Formula, Space group, Functional, Formation energy [eV per atom]
Sc3ZrGe2C2, "P3m1, trigonal", DFT-r2SCAN, -0.8
Ni6Cu3Zn, "Cm, monoclinic", DFT-r2SCAN, 0.0
ScZrNi, "Pnma, orthorhombic", DFT-r2SCAN, -0.4
TlAc2CoO6, "P4mm, tetragonal", r²SCAN+U, -2.3
Cs2B6H6, "Fm-3m, cubic", DFT-r2SCAN, -0.4
Hf3AlN, "Cmcm, orthorhombic", DFT-r2SCAN, -1.1
Nb2Co4Zn3, C2/m, DFT-r2SCAN, -0.1
KNa3RuO5, "C2/m, monoclinic", DFT-r2SCAN, -1.5
Ni3SnSe2S2, "C2, monoclinic", DFT-r2SCAN, -0.3
CrTa3Se6, "P6322, hexagonal", DFT-r2SCAN, -0.9
K2ScCrS4, "P2/m, monoclinic", DFT-r2SCAN, -1.6
TlYP2S6, "P21, monoclinic", DFT-r2SCAN, -0.9
Cr9Ru4, "R-3m, rhombohedral", DFT-r2SCAN, 0.2
Ni2Pd9Ag, "P4/mmm, tetragonal", DFT-r2SCAN, 0.0
CsNa3TiO4, P-1, DFT-r2SCAN, -2.3
Mg8Rh2Ir, "C2/m, monoclinic", DFT-r2SCAN, -0.3
cubic perovskite RbSrCl3, -, r²SCAN+rVV10, -2.6
BeAt2O6, "P21, monoclinic", DFT-r2SCAN, -0.8
Pb4SnS5, I4/mmm, r²SCAN+rVV10, -0.6
YAu4Sn2, "R-3m, rhombohedral", DFT-r2SCAN, -0.4
Ir4CuAl5, P4/mmm, DFT-r2SCAN, -0.9
Ca3Au7Sn4, "Imm2, orthorhombic", DFT-r2SCAN, -0.5
Ni5ZnSb, "P4/mmm, tetragonal", DFT-r2SCAN, -0.1
RhAu2Ga8, "C2/m, monoclinic", DFT-r2SCAN, -0.2